Calculated properties

| Formula | Symmetry | Case | Method | Remark | Electron affinity [eV] |
|---|---|---|---|---|---|
| NbTeSeI2 | C2/m, No. 12 | two-dimensional structure, 1 layer thick | TASK | - | 3.38 |
| Sc2S3 | Fddd, No. 70 | (010) facet, film 7.7 angstroms in thickness | HISS | - | 3.78 |
| MgPb2S2Se | P-3m1, No. 164 | (11-20) facet, film 8.1 angstroms in thickness | HISS | - | 3.01 |
| Mg2GeO4 | Pbam, No. 55 | (110) facet, film 8.9 angstroms in thickness | r²SCAN | - | 3.08 |
| KHgS | C2/m, No. 12 | (001) facet, film 21.3 angstroms in thickness | optB88-vdW | - | 2.37 |
| CaHOF | Pmn21, No. 31 | (100) facet, film 10.6 angstroms in thickness | PBEsol+D3(BJ) | - | 1.54 |
| InBiS2 | P21/m, No. 11 | (010) facet, film 11.1 angstroms in thickness | LDA | - | 4.93 |
| Ni2PtF8 | C2/m, No. 12 | (001) facet, film 8.3 angstroms in thickness | HSE06 | not the ground state | 4.79 |
| zircon-type ScVO4 | I41/amd, No. 141 | (110) facet, film 7.2 angstroms in thickness | vdW-DF3-opt2 | - | 5.35 |
| arsenopyrite-type RhP2 | P21/c | (100) surface, 10.6 Å film | r²SCAN | - | 5.25 |
| CaOCl | - | two-dimensional structure | PBEsol | - | 4.33 |
| NiS2 | P21/c, No. 14 | two-dimensional structure, layer count 4 | HSE06 | - | 4.09 |
| K2CdGeSe4 | - | thin (100)-oriented layer, ca. 8 Å thick, in the ordered crystal's own setting, outermost Se sites occupied by Te | PBEsol+D3(BJ) | - | 3.58 |
| Al2GaPAs2 | Imm2 | (010) surface, 5.9 Å film | LDA | - | 5.07 |
| LuScS2Br2 | - | neutral Lu-on-Sc antisite in a sheet, 36-atom cell | BEEF-vdW | doubtful | 4.62 |
| PbSnSTe | Cm, No. 8 | (010) facet, film 4.3 angstroms in thickness | LDA | - | 3.57 |
| MgZn2S2Se | Imm2, No. 44 | (010) facet, film 11.8 angstroms in thickness | HSE06 | - | 3.37 |
| CuCd2InSe4 | Cm, No. 8 | (010) facet, film 8.4 angstroms in thickness | r²SCAN | - | 4.18 |
| CuHgO2 | C2/m, No. 12 | (010) facet, film 4.5 angstroms in thickness | PBEsol | - | 5.14 |
| BiSb2GaSe6 | Cm, No. 8 | two-dimensional structure, layer count 3 | r2SCAN+rVV10 | doubtful | 5.12 |
| InCu3O2 | Cmce | (010) surface, 11.0 Å film | GAM | - | 3.99 |
| Mg2Cd3STe4 | R3m | (11-20) surface, 4.5 Å film | HSE06 | - | 3.00 |
| FrLuSe2 | R-3m, No. 166 | (11-20) facet, film 8.2 angstroms in thickness | r²SCAN | - | 1.87 |
| KGaSe2 | C2/c | (001) surface, 16.1 Å film | optB88-vdW | - | 2.75 |
| Hf2Pt2S3Se5 | Cm | sheet, 2 layers | MGGAC | doubtful | 5.07 |
| Sr2SbSnP | P21/m | (010) surface, 13.2 Å film | HISS | - | 3.36 |
| MnSe2O5 | C2/c | (001) surface, 5.1 Å film | HSE06 | - | 2.22 |
| CsSrBr3 | R3c | (11-20) surface, 4.2 Å film | HSEsol | - | 1.95 |
| KLaSSe | R3m | (11-20) surface, 8.6 Å film | HSE06 | - | 1.77 |
| Cd5SSe2Te2 | Cm | (010) surface, 6.6 Å film | r²SCAN | - | 3.84 |
| Pb4Cd2S3Se3 | C2/m | (010) surface, 18.5 Å film | r²SCAN | - | 3.72 |
| Rb2NaCrF6 | Fm-3m, No. 225 | (110) facet, film 5.9 angstroms in thickness | HISS | - | 1.55 |